{"compound": "W3MoGe2Si6", "space_group": "C2/m", "method": "DFT-PBE", "formation energy [eV atom⁻¹]": -0.25}
{"compound": "ZnNiNb₆", "space_group": "No. 200", "method": "PET-OMat-S (machine-learned potential)", "Voigt–Reuss–Hill shear modulus [GPa]": 62.99, "Young's modulus E in the Hill approximation [GPa]": 167.0, "C11 [GPa]": 295.8, "C12 [GPa]": 91.71, "C44 [GPa]": 45.13}
{"compound": "SnZrS₄", "system": "atomically thin sheet", "method": "DFT (r2SCAN)", "E_vac − E_VBM [eV]": 6.82}
{"compound": "GaCd₃N", "space_group": "No. 221", "method": "DFT (LDA)", "average DOS within approximately ±0.2 eV of the Fermi level [states/eV per atom]": 0.601}
{"compound": "BaBSiH", "space_group": "P3m1", "method": "DFT-PBE", "formation energy [eV atom⁻¹]": -0.13}
{"compound": "Ge₂Sc₂Te₅", "space_group": "No. 156", "method": "rev-vdW-DF2", "crystal density [g cm⁻³]": 5.636, "average nearest-neighbour interatomic distance [Å]": 2.843}
{"compound": "Al₄PAs₃", "space_group": "No. 38", "method": "SevenNet-0 (machine-learned potential)", "remark": "without LO-TO splitting", "highest phonon wavenumber at q = 0 (without LO–TO splitting) [1/cm]": 372}
{"compound": "lithium gallate (LiGaO₂)", "space_group": "No. 194", "method": "PBE0+D4", "computed direct band gap [eV]": 5.417, "measured": "LiGaO2 (Pna21): band gap = 5.2 eV"}
{"compound": "nickel gallium sulfide (NiGa₂S₄)", "space_group": "No. 12", "system": "uniaxial strain ∥ [010]: +1.5%, transverse dimensions constant", "method": "TPSS", "maximum site-projected spin moment [μ_B]": 1.236}
{"compound": "SnSiO₄", "space_group": "No. 216", "method": "DFT-PBEsol", "remark": "without LO-TO splitting", "highest phonon wavenumber at q = 0 (without LO–TO splitting) [1/cm]": 1080}
{"compound": "wurtzite indium antimonide", "system": "input geometry: Cmc2_1, No. 36", "method": "r2SCAN+SOC", "formation energy [eV atom⁻¹]": -0.24, "measured": "InSb (zincblende, F-43m): formation enthalpy = -29.3 kJ/mol, or -0.152 eV/atom (298 K)"}
{"compound": "SnSiPAs", "space_group": "No. 160", "method": "DFT (LDA)", "remark": "doubtful", "average DOS within approximately ±0.2 eV of the Fermi level [states/eV per atom]": 0.282}